Within r2SCAN on HSE06 geometries, the cadmium-silicon pair (Cd_Ga–Si_Ga) in hexagonal gallium mononitride (charge +1, spin 1/2, about C1 symmetry, nucleus: Cd with 4 N at 2.13 to 2.27 Å, part of the defect, 2.27 Å from the atom with the most spin) (remark: the isotropic part lacks core polarization) is found to have an isotropic ¹¹¹Cd hyperfine coupling a of 286 MHz and an axial ¹¹¹Cd hyperfine coupling b (A∥ = a + 2b) of -34.9 MHz.